Simulation summary

Formula	Space group	Case	Method	Remark	Result
monoclinic Mg2Pt3O8	C2/m, #12	at 300 K	r2SCAN	-	lattice thermal conductivity (a) 12 W/(m K); lattice thermal conductivity (b) 33 W/(m K); lattice thermal conductivity (c) 42 W/(m K)
rhombohedral Sr3GeN3	R-3, #148	electron transport	HSE06 with spin–orbit coupling	-	Seebeck coefficient at 900 K (doping 1e+18 per cm³) -247 μV/K; Seebeck coefficient at 900 K (doping 1e+19 per cm³) -402 μV/K; Seebeck coefficient at 900 K (doping 1e+20 per cm³) -226 μV/K; Seebeck coefficient at 900 K (doping 1e+21 per cm³) -71 μV/K
rhombohedral Tl6TeO12	R-3, #148	p-type carriers	r2SCAN with spin–orbit coupling	The undoped crystal's own electrons and holes change the coefficient by 10 μV/K or more up to 10²⁰ per cm³ at 300 K, up to 10²¹ at 600 K and up to 10²¹ at 900 K, and the second set's often at heavier doping and lower temperature too. Those values, of which some even have their sign reversed, hang on the gap, and on giving electrons and holes the same relaxation time. r2SCAN usually makes a gap too narrow. HSE06 gives these bands a gap of 0.81 eV; The holes are so heavy that they may hop rather than move in bands, which the calculation assumes	Seebeck coefficient at 900 K (doping 1e+18 per cm³) -94 μV/K; Seebeck coefficient at 900 K (doping 1e+19 per cm³) -95 μV/K; Seebeck coefficient at 900 K (doping 1e+20 per cm³) -101 μV/K; Seebeck coefficient at 900 K (doping 1e+21 per cm³) 34 μV/K
C15 Laves phase BaPd2	Fd-3m, #227	electron transport	r2SCAN with spin–orbit coupling	The undoped crystal's own electrons and holes change the coefficient by 10 μV/K or more up to 10²¹ per cm³ at 300 K, up to 10²¹ at 600 K and up to 10²¹ at 900 K, and the second set's often at heavier doping and lower temperature too. Those values hang on the overlap, and on giving electrons and holes the same relaxation time. HSE06 gives these bands no gap	Seebeck coefficient at 900 K (doping 1e+18 per cm³) -47 μV/K; Seebeck coefficient at 900 K (doping 1e+19 per cm³) -48 μV/K; Seebeck coefficient at 900 K (doping 1e+20 per cm³) -51 μV/K; Seebeck coefficient at 900 K (doping 1e+21 per cm³) -67 μV/K
tetragonal CuGaAlO4	P4_122, #91	at 600 K	r2SCAN	-	cubic forces at classical thermal displacements percent of harmonic 21; four phonon percent of heat carrying phonons scattering 7; tunnelling percent of conductivity 13
calciotantite (CaTa4O11)	-	-	r2SCAN	-	mean linear thermal expansion at 300 K 4.4 ppm/K; mean linear thermal expansion from 300 to 1000 K 5.5 ppm/K; fully quasi harmonic thermal expansion at 300 K 4.6 ppm/K; mean Gruneisen parameter at 300 K 1.02; thermal pressure at 300 K 2.5 MPa/K; zero point swelling 0.54 % of volume
cubic thulium sesquisulfide (Tm2S3)	Ia-3, #206	-	r2SCAN	-	strongest infrared line 204 cm-1; strongest infrared line's intensity 694 km/mol; total infrared intensity 2178 km/mol; highest polar longitudinal frequency 340 cm-1
monoclinic Cu2HgSnTeSe3	Cm, #8	-	r2SCAN with spin–orbit coupling	The undoped crystal's own electrons and holes change the coefficient by 10 μV/K or more up to 10²⁰ per cm³ at 300 K, up to 10²⁰ at 600 K and up to 10²⁰ at 900 K, and the second set's often at heavier doping and lower temperature too. Those values, of which some even have their sign reversed, hang on the overlap, and on giving electrons and holes the same relaxation time. r2SCAN can close a real gap	undoped Seebeck coefficient (third, 300 K) -14 μV/K; undoped Seebeck coefficient (third, 600 K) -35 μV/K; undoped Seebeck coefficient (third, 900 K) -42 μV/K
rhombohedral zinc silicate (Zn2SiO4)	R-3, #148	at 600 K	r2SCAN	-	cubic forces at classical thermal displacements percent of harmonic 22; four phonon percent of heat carrying phonons scattering 19; tunnelling percent of conductivity 21
monoclinic CrNbS5	P2_1/m, #11	at 600 K	r2SCAN+rVV10	-	median speed (heat carriers along the worst direction) 1.6 km/s; median lifetime (heat carriers along the worst direction) 17 ps
LaPd2In	P63/mmc	-	r2SCAN	-	root mean square Fermi speed 0.62 ×10⁶ m/s; coupling weighted logarithmic mean phonon energy 9.6 meV; coupling weighted root mean square phonon energy 11 meV; lambda times mean square phonon energy 47 meV²; phonon energy below which half of lambda lies 9.8 meV; highest phonon energy 21 meV
monoclinic indium tantalate (InTaO4)	C2/m, #12	p-type carriers	HSE06 with spin–orbit coupling	-	highest power factor over relaxation time (300 K) 12 ×10¹⁰ W/(m K² s); highest power factor over relaxation time (600 K) 23 ×10¹⁰ W/(m K² s); highest power factor over relaxation time (900 K) 31 ×10¹⁰ W/(m K² s)